Simulation summary

Task: estimate the DFT-r2SCAN result for intermetallic Ni7Sn8 in P2/m.
Answer: (ρλ)_max (worst transport axis) 38.9 ×10⁻¹⁶ Ω m²

Q: What does DFT-r2SCAN give for intermetallic Nb3AuSn in P21/m?
A: The (ρλ)_max (worst transport axis) is 33.8 ×10⁻¹⁶ Ω m².